First-principles data

When CsHTe (space group P4/nmm) is calculated with HSE06, the formation energy from the elements is -0.6 eV per atom.
We ran optB86b-vdW on cadmium perrhenate (space group P-3m1) and found that its formation energy from the elements is -1.7 eV per atom.
When ZnAlAsSe (space group Pmm2) is calculated with r2SCAN+rVV10, the formation energy from the elements is -0.7 eV per atom.
We ran r2SCAN on BaSrY2Al2Ti2O12 (space group Cm) and found that its formation energy from the elements is -3.5 eV per atom.
When K11In(PO4)4 (space group P1) is calculated with r2SCAN+rVV10, the formation energy from the elements is -2.4 eV per atom.
We ran r2SCAN+rVV10 on Tl2PtSe2 (space group Pbam) and found that its formation energy from the elements is -0.4 eV per atom.
When barium dimolybdate (space group Pa-3) is calculated with r2SCAN, the formation energy from the elements is -2.4 eV per atom.
In the lab, MnV2O6 (C2/m) shows a formation enthalpy of -477.9 kcal/mol (powder, 298.15 K, from the elements, solution calorimetry). We ran r2SCAN on monoclinic manganese(II) metavanadate and found that its formation energy from the elements is -2.5 eV per atom.
When Zr3TaO3NS4 (space group C2/m) is calculated with r2SCAN, the formation energy from the elements is -2.3 eV per atom.
In experiments on CdS (P63mc), the formation enthalpy is -161.9 kJ/mol (single crystal, 298 K). We ran r2SCAN+rVV10 on cadmium monosulfide (space group P4/nmm) and found that its formation energy from the elements is -0.6 eV per atom.
When Ra3GaN3 (space group P21/c) is calculated with r2SCAN, the formation energy from the elements is -0.4 eV per atom.
When LiMnF3 (space group P-3c1) is calculated with r2SCAN+U, the formation energy from the elements is -3.0 eV per atom.
We ran r2SCAN on NaMo2O4 (space group P-1) and found that its formation energy from the elements is -2.0 eV per atom.
When HfTa2Bi (space group Cmcm) is calculated with r2SCAN, the formation energy from the elements is 0.0 eV per atom.
We ran r2SCAN on YNb3O6 (space group R32) and found that its formation energy from the elements is -3.0 eV per atom.
When Ga3Se2S (space group C2/m) is calculated with r2SCAN+rVV10, the formation energy from the elements is -0.7 eV per atom.
When BaWRe2N6 (space group Amm2) is calculated with r2SCAN, the formation energy from the elements is -0.4 eV per atom.
We ran r2SCAN on lutetium tritelluride (space group Cmcm) and found that its formation energy from the elements is -0.9 eV per atom.
We ran r2SCAN on Tl2Mg2O5 (space group P63/mmc) and found that its formation energy from the elements is -1.6 eV per atom.
We ran r2SCAN+rVV10 on Tl2In10SnGe2Te19 (space group C2) and found that its formation energy from the elements is -0.4 eV per atom.
As measured, RbH (Fm-3m) has a formation enthalpy of -13 kcal/mol, or -0.282 eV/atom (rock-salt). We ran r2SCAN on rock-salt rubidium hydride (space group Fm-3m) and found that its formation energy from the elements is -0.3 eV per atom.
We ran r2SCAN on AlTi4N5 (space group R-3m) and found that its formation energy from the elements is -1.8 eV per atom.
We ran PBEsol on Ho3Fe6Cu2Sn4 (space group P63mc) and found that its formation energy from the elements is -0.2 eV per atom.
When Be3GeAs2Te2 (space group P-4m2) is calculated with r2SCAN, the formation energy from the elements is -0.3 eV per atom.